Simulation summary

At the r2SCAN ΔSCF on r2SCAN+rVV10 geometries level, a C atom (bonded to O and Ni; one of 2 alike) of intact adsorbed Ni(CO)4 on pristine NiAl (110) facet (coverage 1.08 per nm²) (remark: not checked against measurements; partly dissociated, with a bond stretched by over 18%; at best metastable, as a reacted form is lower) shows a core-level C 1s binding-energy shift (relative to C bonded to O and Ni in gaseous Ni(CO)4, after adding the adsorbate-free surface's work function) of -2.71 eV, an initial-state part of the C 1s shift (relative to C bonded to O and Ni in gaseous Ni(CO)4, after adding the adsorbate-free surface's work function) of 0.28 eV and a final-state (screening) part of the C 1s shift (relative to C bonded to O and Ni in gaseous Ni(CO)4, after adding the adsorbate-free surface's work function) of -2.99 eV.

At the GGA-PBEsol level, interstitial N at the Σ5 (210)[001] symmetric tilt grain boundary in fluorite NiSi2 (one solute atom per 1.30 nm²) (remark: not checked against measurements; the cut leaves faces that lie above the crystal's plain ones) shows a Rice-Wang change in the work of separation per solute atom (negative if embrittling) (solute left where the cleavage finds it) of 0.05 eV.